Calculations on a complex of an indium substitutional on hafnium and interstitial copper (In_Hf–Cu_i) in m-hafnium(IV) oxide (charge -1, spin 1/2, about C1 symmetry, nucleus: Hf with 7 O at 2.04 to 2.28 Å, 4.36 Å from the atom with the most spin) with DFT-HSE06 (remark: hardly checked against measurements for such a metal; this charge is never the stable one; the orbital term is left out, and may be large; the isotropic part lacks core polarization) yield a principal ¹⁷⁷Hf hyperfine value (smallest in size) of 38.0 MHz, a principal ¹⁷⁷Hf hyperfine value (middle in size) of 38.7 MHz and a principal ¹⁷⁷Hf hyperfine value (largest in size) of 41.8 MHz.